crystal, symmetry, case, functional, remark, activation energy of diffusion at a fixed vacancy concentration [eV]
Ni2Si, "Pnma, No. 62", "Pd diffusion via vacancies, Ni-substitutional, in a pair with V_Ni, axes chosen so that c > a > b", PBEsol on r2SCAN geometries, the same calculation in r2SCAN missed its lab check, 1.25
ZrB2, "P6/mmm, No. 191", "Fe diffusion via vacancies, on the Zr sublattice, in a pair with one Zr vacancy", RPBE on r2SCAN geometries, the same calculation in r2SCAN missed its lab check; may not be converged with the cell's size, 4.51